Calculated properties

At the r²SCAN level, the Ga_Si defect (site 6 of 7) in Ge3Si7 (space group #8) (sublattice concentration 1/21) (remark: doubtful: it includes the strain energy of another functional's geometry) shows a substitution energy of 0.54 eV.
At the PBEsol level, the Zn_Y defect in Ga3YN4 (space group #215) (sublattice concentration 1/4) shows a substitution energy of 3.36 eV.
At the PBE level, the Se_Te defect in Hg2STe (space group #160) (sublattice concentration 1/7) shows a substitution energy of -0.23 eV.
At the LDA level, the As_Ge defect in PbSiGe2 (space group #115) (sublattice concentration 1/16) shows a substitution energy of 0.30 eV.
At the LDA level, Se substituting for S in Zr2CS MAX phase (space group P63/mmc) (1 in 8) (remark: doubtful: it includes the strain energy of another functional's geometry) shows a substitution energy of 1.03 eV.
According to PET-OMat-S (machine-learned potential), As substituting for Sn in SnSi5 (space group P3m1) (1 in 4) has a substitution energy of -0.28 eV.
According to PBE, the Sn_Ga defect (site 1 of 2) in In2GaN3 (space group #156) (sublattice concentration 1/6) (remark: doubtful) has a substitution energy of 1.04 eV.
According to PBE+D3(BJ), the P_Se defect (next to 1 Bi and 2 Sb) in BiSbSe2I2 (space group #31) (sublattice concentration 1/8) has a substitution energy of 1.76 eV.
At the MACE-MPA-0 (machine-learned potential) level, the Co_Ni defect in NiB (space group #63) (sublattice concentration 1/12) shows a substitution energy of -0.20 eV.
According to PBE, the Br_S defect in a sheet of WS2 (sublattice concentration 1/24) (remark: doubtful) has a substitution energy of 2.09 eV.
At the PBEsol level, the Cu_Co defect (site 1 of 2) in Co2Si (space group #62) (sublattice concentration 1/16) shows a substitution energy of 0.70 eV.
According to PET-OMat-S (machine-learned potential), the Be_Al defect in In2GaAlAs4 (space group #82) (sublattice concentration 1/4) has a substitution energy of 0.81 eV.
According to revTPSS, the Sb_Si defect in Ge3Si3N8 (space group #174) (sublattice concentration 1/6) (remark: doubtful: it includes the strain energy of another functional's geometry) has a substitution energy of 6.14 eV.
At the PBE level, the Ni_Zn defect in ZnAl2 (space group #164) (-3% biaxial strain in the (0001) plane (cubic {111}), 1 in 9 substituted) shows a substitution energy of -0.79 eV.
At the LAK level, the Sb_Ge defect (site 6 of 9) in Ge3Si (space group #156) (sublattice concentration 1/27) (remark: doubtful: it includes the strain energy of another functional's geometry) shows a substitution energy of 1.08 eV.
According to PBE, Pb substituting for Al (site 1 of 3) in GaAlAs2 (space group P1) (1 in 6) (remark: doubtful) has a substitution energy of 1.96 eV.